Calculated properties

We ran rev-vdW-DF2 on an ordered monolayer of the amine C18H39N (R-NH2 → RNH2*, R = octadecyl) on pristine Pt(111) (3.75 molecules/nm², 1 per cell) (remark: this kind of calculation missed its lab check; such tilts were far too large) and found that its tilt angle of the tails relative to the surface normal is 48 °. When an ordered monolayer of the carboxylic acid C19H38O2 (R-COOH → RCOO* + H*, R = octadecyl, H* on a surface anion) on unpassivated (110) face of rutile-structured SnO2 (2.33 molecules/nm², 1 per cell) is calculated with rev-vdW-DF2 (remark: this kind of calculation missed its lab check; sensitive to the slab's thickness; such tilts were far too large), the tilt angle of the tails relative to the surface normal is 66 °. When an ordered monolayer of the thiol C11H22S (R-SH → RS* + ½ H2, R = undec-10-enyl) on pristine Ni(111) (3.85 molecules/nm², 1 per cell) is calculated with rev-vdW-DF2 (remark: this kind of calculation missed its lab check; such tilts were far too large), the tilt angle of the tails relative to the surface normal is 51 °. We ran rev-vdW-DF2 on an ordered monolayer of the carboxylic acid C13H26O2 (R-COOH → RCOO* + H*, R = dodecyl, H* on a surface anion) on unpassivated (10-10) face of wurtzite ZnO (2.98 molecules/nm², 1 per cell) (remark: this kind of calculation missed its lab check; such tilts were far too large) and found that its tilt angle of the tails relative to the surface normal is 56 °. When an ordered monolayer of the thiol C12H23F3S (R-SH → RS* + ½ H2, R = 12,12,12-trifluorododecyl) on bare Ir(111) (3.14 molecules per nm², 1 per cell) is calculated with rev-vdW-DF2 (remark: this kind of calculation missed its lab check; such tilts were far too large), the tilt angle of the tails relative to the surface normal is 56 °. We ran rev-vdW-DF2 on an ordered monolayer of the carboxylic acid C5H10O2 (R-COOH → RCOO* + H*, R = butyl, H* on a surface anion) on bare α-Al2O3(1-102) (4.11 molecules per nm², 1 per cell) (remark: this kind of calculation missed its lab check; such tilts were far too large) and found that its tilt angle of the tails relative to the surface normal is 44 °. When an ordered monolayer of the phosphonic acid C11H23O3P (R-PO(OH)2 → RPO3H* + ½ H2, R = undec-10-enyl) on pristine Au(111) (4.58 molecules/nm², 1 per cell) is calculated with rev-vdW-DF2 (remark: this kind of calculation missed its lab check; such tilts were far too large; without the herringbone reconstruction), the tilt angle of the tails relative to the surface normal is 37 °. We ran rev-vdW-DF2 on an ordered monolayer of the carboxylic acid C12H22O2 (R-COOH → RCOO* + H*, R = undec-10-enyl, H* on a surface anion) on clean GaN(10-10) surface (3.04 molecules/nm², 1 per cell) (remark: this kind of calculation missed its lab check; such tilts were far too large) and found that its tilt angle of the tails relative to the surface normal is 58 °.